otherwise clean Si(001)-2×1 with one P atom at the nearest like top-layer site not bonded to the site, reaction PH2* → PH* + H* (decomposition of an adsorbed fragment; the group's H moves to a surface Si atom that is two bonds from its site, and its P atom bonds to a surface Si atom that is bonded to its site) at the two atoms of one dimer (Si-PH2 and Si-H), 2.36 nm² cell
functional: r2SCAN+rVV10
remark: this method missed its lab check on barriers; a bare dimer is flat rather than buckled in some state; a structure isn't fully relaxed; its electronic state is in doubt
activation energy: 0.84 eV
activation energy of the reverse reaction: 1.06 eV

hydroxylated α-cristobalite SiO$_2$(101) surface with a single-silanol density of 4.9 OH/nm², etch step (*CH2)(*O)2SiF + HF(g) → (*O)2SiF2 + *CH3 (HF breaking the Si-C back bond; CH2 in place of one of the site's O neighbours), 1.63 nm² cell
functional: rev-vdW-DF2//r2SCAN+rVV10
remark: r2SCAN+rVV10 missed its lab check on barriers
E$_a$ from the adsorbed state: 2.32 eV
ΔE$_{TS}$ (relative to the separated reactants): 1.67 eV
activation energy of the reverse reaction: 2.02 eV

Si(110), with one H on each top Si atom, etch step (*Si)(*SiH)2SiH + H2(g) → (*SiH)2SiH2 + *SiH (H2 breaking the Si-Si back bond), 1.25 nm² cell
functional: HSE06-D3(BJ)//r2SCAN+rVV10 with a CCSD(T) cluster correction
remark: r2SCAN+rVV10 missed its lab check on barriers
E$_a$ (from the adsorbed state): 2.98 eV
ΔE$_{TS}$ vs. isolated reactants: 2.93 eV
reverse barrier height: 2.52 eV

clean Si(001)-(2×1) surface, reaction GeH4(g) → GeH3* + H* (dissociative adsorption) at the two atoms of one dimer (bare Ge and bare Ge), 2.36 nm² cell
functional: RPBE//r2SCAN+rVV10
remark: r2SCAN+rVV10 missed its lab check on barriers
E$_a$ from the adsorbed state: 0.55 eV
energy of the transition state above the separated reactants: 0.66 eV
activation energy of the reverse reaction: 1.73 eV
overall energy barrier (largest rise from any state to a later one): 0.66 eV

a-Al$_2$O$_3$ with an OH site density of 7.2 sites/nm², reaction O-H* + HBpin → O-B(pin)* + H2 (HBpin = pinacolborane), 1.11 nm² cell
functional: HSE06-D3(BJ)//r2SCAN+rVV10
remark: r2SCAN+rVV10 missed its lab check on barriers; a higher saddle may lie on the way; includes a surface proton's move; one patch of a glass that a learned potential made; other bonds change too; the slab has a lower form
activation barrier relative to the adsorbed state: 0.88 eV

a-Si$_3$N$_4$ with an areal density of 4.3 per nm² for NH$_2$ and 4.3 per nm² for NH, reaction Mo(cht)(CO)3 → Mo(cht)(CO)2* + CO (Mo(cht)(CO)3 = tricarbonyl(cycloheptatriene)molybdenum), 1.16 nm² cell
functional: HSE06-D3(BJ)//r2SCAN+rVV10
remark: r2SCAN+rVV10 missed its lab check on barriers; its edge-sharing tetrahedra may be unusually reactive; one patch of a glass that a learned potential made; the slab has a lower form
activation barrier relative to the adsorbed state: 1.52 eV
saddle-point energy relative to the isolated reactants: 0.49 eV

GaN(0001) surface with spectator H adatoms away from the reaction site, reaction AlCH3(g) + NH2* → NH(AlH(CH3))* (insertion in a surface bond) at a surface Ga atom, H on three top atoms in four, a neighbouring Ga bears H, 1.05 nm² cell
functional: HSE06-D3(BJ)//r2SCAN+rVV10
remark: not checked against measurements; a higher saddle may lie on the way; the surface rearranged as it relaxed
E$_a$ from the adsorbed state: 2.16 eV
energy of the transition state above the separated reactants: -1.75 eV
activation energy of the reverse reaction: 1.71 eV

hydroxylated m-ZrO$_2$($\bar{1}$11), bridging OH coverage 4.5 nm⁻², reaction hexyne → C6H10* (in which its C bonds to the surface's O; hexyne = 3-hexyne), 1.33 nm² cell
functional: r2SCAN+rVV10
remark: this method missed its lab check on barriers
activation barrier relative to the adsorbed state: 1.30 eV
saddle-point energy relative to the isolated reactants: 0.49 eV

Ge(111) surface covered with adsorbed chlorine, reaction SiCl2(g) + Cl* → SiCl3* (insertion in a surface bond) at a surface Ge atom, 1.25 nm² cell
functional: HSE06-D3(BJ)//r2SCAN+rVV10
remark: not checked against measurements
E$_a$ from the adsorbed state: 0.40 eV
energy of the transition state above the separated reactants: 0.05 eV
activation energy of the reverse reaction: 1.79 eV
overall energy barrier (largest rise from any state to a later one): 0.40 eV

clean TiN(100) surface, reaction Ru(EtCp)(dmpd) → C14H19Ru* + H* (by C-H scission, on the surface's metal atoms; Ru(EtCp)(dmpd) = (2,4-dimethylpentadienyl)(ethylcyclopentadienyl)ruthenium), 1.16 nm² cell
functional: rev-vdW-DF2//r2SCAN+rVV10
remark: r2SCAN+rVV10 missed its lab check on barriers; its electronic state is in doubt
activation barrier relative to the adsorbed state: 1.71 eV
saddle-point energy relative to the isolated reactants: 0.76 eV

disordered RuO2 layer on Ru(0001), with 3.8 OH per nm² (a model of ruthenium's native oxide), reaction pyridine → C5H4N* + H* (by C-H scission), 1.57 nm² cell
functional: r2SCAN+rVV10
remark: this method missed its lab check on barriers; includes a rearrangement of the surface; one patch of a glass that a learned potential made
activation barrier relative to the adsorbed state: 1.63 eV

hydrogen-terminated 4H-SiC (000$\bar{1}$) with bilayer-height steps, reaction H* + H* → H2(g) (recombinative desorption) at two neighbouring atoms of a step's edge (Si-H and Si-H), 2.62 nm² cell
functional: r2SCAN+rVV10
remark: this method missed its lab check on barriers; a spin crossing wasn't calculated
activation energy: 3.14 eV
backward barrier from the adsorbed products: 0.05 eV
energetic span of the reaction path, desorption included (largest rise from any state to a later one): 3.14 eV

amorphous WO3 with 4.1 OH per nm² (a model of tungsten's native oxide), carrying the product of O-H* + MoO2Cl2 → O-MoO2Cl* + HCl, reaction MoO2Cl* + H2 → MoHOCl(OH)*, 1.46 nm² cell
functional: HSE06-D3(BJ)//r2SCAN+rVV10
remark: not checked against measurements; one patch of a glass that a learned potential made; the precursor's own reaction is doubtful
activation barrier relative to the adsorbed state: 1.80 eV
saddle-point energy relative to the isolated reactants: 1.75 eV
energy change of reaction from isolated reactants to adsorbed products: 0.41 eV

glassy Zr$_2$Al$_2$O$_7$, reaction Al-O + H2O → Al-OH + H-O of one molecule with one Al-O bond, at one 1.81 Å bond picked as typical, with the attacked Al bonded to 5 O, and the leaving O to 1 Al and 2 Zr at angles of 112° and 133° to the bond
functional: rev-vdW-DF2 on r2SCAN+rVV10 geometries
remark: barely checked against measurements; a learned potential made the glass; other bonds change too; probably about 0.2 eV too low, to judge by coupled cluster on molecules; the search is unsure in glasses with a metal; includes the molecule's move from another atom, where it may react more easily; the attacked bond doesn't fully break; a higher saddle may lie on the way
barrier height from the molecule's lowest-energy configuration adjacent to the bond: 0.37 eV

AlN(0001) with 3/4 ML NH$_2$ and 1/4 ML NH$_3$ on the top-layer Al atoms, reaction N-H* + Ru(EtCp)2 → N-Ru(EtCp)* + EtCpH (Ru(EtCp)2 = bis(ethylcyclopentadienyl)ruthenium), 1.00 nm² cell
functional: HSE06-D3(BJ)//r2SCAN+rVV10
remark: r2SCAN+rVV10 missed its lab check on barriers; a lower path may exist; crowded by its periodic images; the polar slab has an unscreened field
activation barrier relative to the adsorbed state: 3.73 eV

clean (110) surface of tungsten, reaction SiMe2(nBu)(NMe2) → C8H20NSi* + H* (by C-H scission; SiMe2(nBu)(NMe2) = butyl(dimethylamino)dimethylsilane), 1.13 nm² cell
functional: rev-vdW-DF2//r2SCAN+rVV10
remark: r2SCAN+rVV10 missed its lab check on barriers; crowded by its periodic images
activation barrier relative to the adsorbed state: 0.31 eV
saddle-point energy relative to the isolated reactants: -1.09 eV